formula  space group  theory  Ag-site bond length averaged over the 12 nearest neighbours [angstrom]
Nb3W3Co6Ag  #8  DFT-PBEsol  2.654
CoAg2Cu  #10  DFT-PBEsol  2.701
AgAl5  #10  DFT-PBE  2.881
Co3Ni4Ag  #10  DFT-PBE  2.580